First-principles data

With HSE06, we obtain for C on O's site next to Zr on Si's site in alpha-quartz SiO2 [P3221] (charge +1, spin 1/2, about C1 symmetry, nucleus: O with 2 Si at 1.60 to 1.61 Å, 3.12 Å from the atom with the most spin) (remark: a lower, rearranged state exists) a ¹⁷O HFC principal value Aii (lowest in magnitude) of -3.51 MHz, a principal component of A(¹⁷O) with the second-largest magnitude of -3.53 MHz, an oxygen-17 hyperfine interaction tensor eigenvalue farthest from zero of -6.71 MHz and a core contribution to the ¹⁷O Fermi contact term of 0.56 MHz.
Calculations on the Ta-Sc pair (Ta_Hf–Sc_Hf) in ferroelectric orthorhombic HfO₂ (charge +1, spin 1/2, about C1 symmetry, nucleus: O with 2 Hf at 2.02 to 2.12 Å and 1 Sc at 2.14 Å, 2.67 Å from the atom with the most spin) with r2SCAN on HSE06 geometries (remark: the electron may be partly the host's own; in a test radical the isotropic part was over 25% off the all-electron value) yield an isotropic ¹⁷O hyperfine constant A_iso of -10.5 MHz and an anisotropic ¹⁷O hyperfine coupling constant b (A∥ = a + 2b) of -11.6 MHz.
Calculations on the N-Al pair (N_O–Al_La) in A-La₂O₃ (charge 0, spin 1/2, on the O site with 6 La at a mean 2.73 Å, about Cs symmetry, nucleus: N with 5 La at 2.43 to 2.75 Å, part of the defect and with the most spin) with r2SCAN on HSE06 geometries (remark: this charge is never the stable one; in a test radical the isotropic part was over 25% off the all-electron value) yield a ¹⁴N isotropic hyperfine coupling constant of 40.6 MHz and a ¹⁴N anisotropic hyperfine constant b (A∥ = a + 2b) of 37.0 MHz.
With harmonic transition-state theory on rev-vdW-DF2, we obtain for the reaction Ir(MeCp)(chd)* → Ir(cyclo[CH2CHCHCHCHCH])(MeCp)* + H* on Ir(211) precovered with 5.5 H per nm² (1.82 nm² cell, chd: 1,3-cyclohexadiene) (remark: this method missed its lab check on clean surfaces' barriers; an adsorbate's ring lies on the surface, and has nearly left its metal; may be too fast, as any rise to the separated fragments isn't counted) a log10 k_fwd (s⁻¹) at 200 °C of 8.2, a log10 k_fwd (s⁻¹) at 300 °C of 9.0 and a log10 k_fwd (s⁻¹) at 400 °C of 9.6.